Calculated properties

Compound; Symmetry; System; Functional; Density of states N(E) averaged over approximately EF ± 0.4 eV [states/eV per atom]
Au7Pd3Sn2Bi3; P3m1; on the lattice of Au7In3Sn2Bi3; r2SCAN meta-GGA; 0.387